* gas-phase reaction V(N(CH₃)₂)4 + CH₃OH → V(N(CH₃)₂)3(CH₃O) + HN(CH₃)₂: transition-state theory with Eckart tunneling on ωB97M-V//ωB97X-D3(BJ) (remark: this method missed its lab check on rates) common logarithm of the high-pressure limiting rate coefficient in cm³ molecule⁻¹ s⁻¹ at 100 °C -17.2, common logarithm of the high-pressure limiting rate coefficient in cm³ molecule⁻¹ s⁻¹ at 200 °C -16.7, common logarithm of the high-pressure limiting rate coefficient in cm³ molecule⁻¹ s⁻¹ at 300 °C -16.4, common logarithm of the high-pressure limiting rate coefficient in cm³ molecule⁻¹ s⁻¹ at 400 °C -16.1
* protonolysis reaction W(OH)₃Br₂(g) + H₂O(g) → W(OH)₄Br(g) + HBr(g): transition-state theory with Eckart tunneling on PBE0-D3(BJ)//ωB97X-D3(BJ) (remark: the same calculation in ωB97M-V missed its lab check on rates; strong spin-orbit coupling is left out) common logarithm of the high-pressure limiting rate coefficient in cm³ molecule⁻¹ s⁻¹ at 100 °C -13.1, common logarithm of the high-pressure limiting rate coefficient in cm³ molecule⁻¹ s⁻¹ at 200 °C -13.2, common logarithm of the high-pressure limiting rate coefficient in cm³ molecule⁻¹ s⁻¹ at 300 °C -13.4, common logarithm of the high-pressure limiting rate coefficient in cm³ molecule⁻¹ s⁻¹ at 400 °C -13.5
* protonolysis reaction Al(CH₃)(NH₂)Cl(g) + NH₃(g) → Al(NH₂)₂Cl(g) + CH₄(g): transition-state theory with Eckart tunneling on CCSD(T)//ωB97X-D3(BJ) (remark: the same calculation in ωB97M-V missed its lab check on rates) common logarithm of the high-pressure limiting rate coefficient in cm³ molecule⁻¹ s⁻¹ at 100 °C -18.7, common logarithm of the high-pressure limiting rate coefficient in cm³ molecule⁻¹ s⁻¹ at 200 °C -17.6, common logarithm of the high-pressure limiting rate coefficient in cm³ molecule⁻¹ s⁻¹ at 300 °C -16.8, common logarithm of the high-pressure limiting rate coefficient in cm³ molecule⁻¹ s⁻¹ at 400 °C -16.2
* protonolysis reaction Ta(CH₃)₃Cl₂(g) + CH₃SH(g) → Ta(CH₃S)(CH₃)₂Cl₂(g) + CH₄(g): transition-state theory with Eckart tunneling on ωB97M-V//ωB97X-D3(BJ) (remark: this method missed its lab check on rates) common logarithm of the high-pressure limiting rate coefficient in cm³ molecule⁻¹ s⁻¹ at 100 °C -24.5, common logarithm of the high-pressure limiting rate coefficient in cm³ molecule⁻¹ s⁻¹ at 200 °C -22.6, common logarithm of the high-pressure limiting rate coefficient in cm³ molecule⁻¹ s⁻¹ at 300 °C -21.3, common logarithm of the high-pressure limiting rate coefficient in cm³ molecule⁻¹ s⁻¹ at 400 °C -20.3
* gas-phase abstraction from WOF₄ by SiCl₃ to form WOF₃ and SiCl₃F: transition-state theory with Eckart tunneling on r2SCAN-D4//ωB97X-D3(BJ) (remark: not checked against measurements; strong spin-orbit coupling is left out) common logarithm of the high-pressure limiting rate coefficient in cm³ molecule⁻¹ s⁻¹ at 100 °C -16.9, common logarithm of the high-pressure limiting rate coefficient in cm³ molecule⁻¹ s⁻¹ at 200 °C -16.5, common logarithm of the high-pressure limiting rate coefficient in cm³ molecule⁻¹ s⁻¹ at 300 °C -16.2, common logarithm of the high-pressure limiting rate coefficient in cm³ molecule⁻¹ s⁻¹ at 400 °C -15.9
* gas-phase protolysis MnCp2 + HBr → MnCpBr + CpH: transition-state theory with Eckart tunneling on PW6B95-D3(BJ)//ωB97X-D3(BJ) (remark: the same calculation in ωB97M-V missed its lab check on rates; a ground state's spin is unsure) common logarithm of the high-pressure limiting rate coefficient in cm³ molecule⁻¹ s⁻¹ at 100 °C -14.7, common logarithm of the high-pressure limiting rate coefficient in cm³ molecule⁻¹ s⁻¹ at 200 °C -14.3, common logarithm of the high-pressure limiting rate coefficient in cm³ molecule⁻¹ s⁻¹ at 300 °C -14.1, common logarithm of the high-pressure limiting rate coefficient in cm³ molecule⁻¹ s⁻¹ at 400 °C -13.9
* protolysis reaction Ti(CH₃)Cl₃(g) + (CH₃)₂NNH₂(g) → Ti(CH₃N(CH₃)NH)Cl₃(g) + CH₄(g): transition-state theory with Eckart tunneling on r2SCAN-D4//ωB97X-D3(BJ) (remark: the same calculation in ωB97M-V missed its lab check on rates) common logarithm of the high-pressure limiting rate coefficient in cm³ molecule⁻¹ s⁻¹ at 100 °C -19.2, common logarithm of the high-pressure limiting rate coefficient in cm³ molecule⁻¹ s⁻¹ at 200 °C -18.6, common logarithm of the high-pressure limiting rate coefficient in cm³ molecule⁻¹ s⁻¹ at 300 °C -18.1, common logarithm of the high-pressure limiting rate coefficient in cm³ molecule⁻¹ s⁻¹ at 400 °C -17.8
* the gas-phase protolysis MoO2Cl2 + CH3CH2OH → MoO2(CH3CH2O)Cl + HCl: transition-state theory with Eckart tunneling on ωB97M-V//ωB97X-D3(BJ) (remark: this method missed its lab check on rates) common logarithm of the high-pressure limiting rate coefficient in cm³ molecule⁻¹ s⁻¹ at 100 °C -18.3, common logarithm of the high-pressure limiting rate coefficient in cm³ molecule⁻¹ s⁻¹ at 200 °C -17.6, common logarithm of the high-pressure limiting rate coefficient in cm³ molecule⁻¹ s⁻¹ at 300 °C -17.1, common logarithm of the high-pressure limiting rate coefficient in cm³ molecule⁻¹ s⁻¹ at 400 °C -16.8